Calculated properties

With r2SCAN, we obtain for Ba7Sb3N2 (I4/mmm, #139) (at 4.5 GPa) a relative volume variation of -9.328 %.
Calculations on ordered Ta0.5Nb0.5C (P-6m2, #187) with WC yield a density of states within about 0.2 eV of the Fermi energy of 0.404 states/eV per atom.
Calculations on Nb2MoAl (Fm-3m, #225) with HSE06 yield an average volume per atom of 16.6 Å3/atom.
Calculations on Cd6S4SeTe (Cm, #8) with PET-OMat-S (machine-learned potential) yield a K0 of 47 GPa.
Calculations on ZrCo2Sb2 (P-3m1, #164) (at 6 GPa) with r2SCAN yield an average volume per atom of 17.4 Å3/atom.
Calculations on La3Ga4 (Immm, #71) with r2SCAN yield a ΔEf of -0.75 eV per atom.
With MS2, we obtain for NbNi2Cu3Al2 (P3m1, #156) a density of states within about 0.2 eV of the Fermi energy of 0.503 states/eV per atom.
Calculations on CsYbO2 (R-3m, #166) with mBJ yield a me* of 0.48 m_e.